Simulation summary

formula, case, functional, remark, result
SiH4 adsorbed on OH-terminated amorphous SiO2 (4.1 OH nm⁻²), "intact molecule, surface coverage 0.69 nm^-2", r²SCAN+rVV10, "one small patch, and a learned potential made the glass; the surface is metastable, as it has a lower form", "E_def,surf 0.00 eV; molecular deformation energy on adsorption 0.00 eV; interaction term of the adsorption energy, with adsorbate and surface in their deformed geometries -0.33 eV; non-local dispersion part of the adsorption energy -0.18 eV; ΔZPVE upon adsorption 0.04 eV; highest harmonic vibrational frequency of the adsorbate 2251 cm-1"
amorphous In-Zn-O with In:Zn = 2:1, "O atom (neighbours In at 2.10 Å (which has 6 O), In at 2.10 Å (6 O), Zn at 2.14 Å (5 O), In at 2.18 Å (4 O); 2.84 Å from the defect) at an O vacancy holding one H (charge 0; as H on metal; the missing O was bonded to 2 In and 1 Zn; nearest metals In at 2.0 Å, In at 2.0 Å, Zn at 3.0 Å, Zn at 3.3 Å and In at 3.7 Å)", HSE06 on r²SCAN geometries, not checked against measurements; a learned potential made the glass; it may ionize in a larger cell; this form is never the stable one in HSE06, ¹⁷O a_iso -77.0 MHz; smallest-magnitude principal component of the oxygen-17 hyperfine interaction -64.0 MHz; intermediate-magnitude principal value of the ¹⁷O hyperfine tensor -64.0 MHz; largest-magnitude ¹⁷O A-tensor principal component -103 MHz